Computed values

- a-InZnO (In:Zn = 5:1), In atom (bonded to 5 O and 1 H; to 5 O without the defect; 2.24 Å from the defect) at an O vacancy holding one H (charge +1; as H on metal; the missing O was bonded to 3 In; nearest metals In at 2.0 Å, In at 2.0 Å, In at 2.2 Å, Zn at 3.3 Å and In at 3.6 Å): HSE06 on r2SCAN geometries (remark: such values missed their lab check, which had only other elements; a learned potential made the glass) indium-115 quadrupolar coupling C_Q 396 MHz
- amorphous In-Ga oxide (In:Ga = 2:1), In atom (bonded to 6 O at 2.16 to 2.39 Å), defect-free, quenched sample 8: HSE06 on r2SCAN geometries (remark: such values missed their lab check, which had only other elements; a learned potential made the glass) indium-115 quadrupolar coupling C_Q 197 MHz